Crystal; Space group; System; observed; Method; Remark; Result
L12 TiRh3; -; -; -; r²SCAN; -; electrical resistivity at 300 K 12.0 μΩ-cm
Gd2FeNi; P63/mmc, No. 194; -; -; r²SCAN; -; "theoretical density 7.54 g cm⁻³; formation energy ΔE_cp relative to the most competing phases 63 meV per atom; cohesive energy 4.44 eV/atom; total density of states (TDOS) at E_F 0.72 per eV per atom"
MnCoGa(10-12) slab; P-3m1, No. 164; -; -; r²SCAN; -; E_surf 1.68 J m⁻²
Ni3AuSi6; R-3m, No. 166; -; -; r²SCAN; -; "crystal elongation from the Wulff construction 1.06; equilibrium morphology flatness 1; area fraction of the dominant facet family in the Wulff shape 20.8 %; area-averaged γ of the equilibrium crystal shape (ECS) 1.40 J m⁻²; formation energy E_f of 5 nm NPs -0.186 eV/atom; sphericity Ψ of the equilibrium particle shape 0.95"
Ga3AlP4; I-42m; Zn on Ga's site; -; the study of a defect (r2SCAN, against HSE06's band edges); -; impurity formation energy for a Fermi level at the center of the band gap -0.04 eV
NaNi2S2; P-3m1, No. 164; -; -; r²SCAN; -; bulk elastic modulus 72 GPa
V3C2(130) slab; Cmcm, No. 63; -; -; r2SCAN+rVV10; -; E_surf 2.82 J m⁻²
Hf2CuN; P63/mmc, No. 194; -; -; r²SCAN; -; "shear modulus 69 GPa; Young's modulus of elasticity 182 GPa"
MgGa2SnN4; I-42m; -; -; r2SCAN+rVV10; -; "theoretical density 5.63 g cm⁻³; formation energy ΔE_cp relative to the most competing phases 44 meV per atom; cohesive energy 4.41 eV/atom"
orthorhombic perovskite CaZrO3; -; -; -; r²SCAN; -; formation energy of the most stable exchange antisite pair 1.96 eV
PrInS2; R-3m, No. 166; -; -; HSE06 with spin-orbit coupling where it matters, at 300 K; without spin-orbit coupling; HSE06 hole DOS mass 0.30 m₀
Sb2S3; P21/c, No. 14; -; "Sb2S3 (Pnma): cohesive energy 3.12 eV per atom (heats of formation); Sb2S3 (black, Pnma): density 4.6 g/cm³ (298 K)"; r2SCAN+rVV10; -; "theoretical density 4.32 g cm⁻³; formation energy ΔE_cp relative to the most competing phases 34 meV per atom; cohesive energy 3.25 eV/atom"
YAg3Cl6; C2/m, No. 12; -; -; r²SCAN; -; bulk elastic modulus 23 GPa
ilmenite-type ZnTiO3; R-3; (0001) surface, on: anion; -; r2SCAN+U; -; H adsorption energy at an anion site 0.95 eV
Tl3InS2; C2/m; -; -; r2SCAN+rVV10; -; "theoretical density 7.67 g cm⁻³; formation energy ΔE_cp relative to the most competing phases 72 meV per atom; cohesive energy 3.05 eV/atom; total density of states (TDOS) at E_F 0.09 per eV per atom"
Ba7BeGe8O24; P1, No. 1; -; -; HSE06; -; "calculated smallest direct band-gap energy E_g,dir 5.29 eV; calculated E_g^SOC 5.28 eV; theoretical density 4.66 g cm⁻³; formation energy ΔE_cp relative to the most competing phases 58 meV per atom"
MoBrCl3; P-1, No. 2; -; -; r2SCAN+U+rVV10; -; calculated VBM–CBM gap 0.76 eV
pyrite-type MgSe2; -; -; -; r2SCAN+rVV10, without spin-orbit coupling, averaged at 300 K, over all directions; -; avg. m_h* 0.84 m₀
BaZn2O3; Immm, No. 71; -; -; r2SCANh; -; net magnetization 0.00 μB per atom
Ti3Ni2Zn3; P4/mmm, No. 123; -; -; r²SCAN; -; "theoretical density 6.73 g cm⁻³; formation energy ΔE_cp relative to the most competing phases 102 meV per atom; cohesive energy 3.73 eV/atom; total density of states (TDOS) at E_F 0.62 per eV per atom"
Mn3Al9Ge; P63/mmc, No. 194; -; -; r²SCAN; -; "shear modulus 63 GPa; Young's modulus of elasticity 157 GPa"
Ta3O6N; Cm, No. 8; neutral tantalum vacancy (VTa); -; r²SCAN; -; net magnetic moment of the vacancy supercell relative to the pristine supercell 1 μ_B
Sc4HgS2(023) slab; Cmcm, No. 63; -; -; r2SCAN+rVV10; -; E_surf 1.30 J m⁻²
SrBe3O4; P-62c, No. 190; -; -; G0W0 with spin-orbit coupling; -; calculated VBM–CBM gap 6.78 eV